| compound | system | functional | remark | energy of the transition state relative to the neutral dangling bond alone and H2S in the gas [eV] |
|---|---|---|---|---|
| •Si≡SiO2 dangling-bond center close to the interface between SiO$_{2}$ and (110)-oriented Si$_{0.75}$Ge$_{0.25}$ biaxially strained to Si | 1.4 Å into the amorphous SiO2 from interface 1, total charge 0, reaction: Si• + H2S → Si-SH + H | HISS | one path at one site in one model; the bonds that change differ from those named; the released atom ends up bonded, not free; an end point may not be fully relaxed; more than one step, with one saddle converged; not checked against measurements | 1.01 |
| near-interface Si dangling bond with three C neighbours in SiO$_{2}$ on the polar 4H-SiC surfaces | 0.8 Å into the 4H-SiC from interface 1, the Si face, (0001), of 4H-SiC against SiO2, total charge 0, reaction: Si• + H2S → Si-SH + H | RPBE | one path at one site in one model; more than one step, with one saddle converged; not checked against measurements | 3.28 |